PBE predicts that the (010) face of NiPdSi2 in P2_1/m (d_slab = 5.1 Å) has an E_surf of 1.46 J/m^2.
WC predicts that the (010) surface of In2GaAl3P3As3 in Cm (18.2 Å film) has a VBM depth below vacuum of 5.10 eV.